DFT results

With VASP (PBEsol, Makov-Payne), we obtain for threefold-coordinated F in ZrO2 at Δμ(O) = −1.6 eV an optical ionization energy of the first trapped electron of 0.000 eV and an E_binding of 0.000 eV.